Ca4Ru6O19 in I23, #197 | DFT-HSE06 | calculated direct band gap 1.82 eV | calculated electronic band gap Eg with SOC included 1.81 eV
Mg7RuMo16O56 in P1, #1 | DFT-HSE06 | calculated band gap Eg 2.32 eV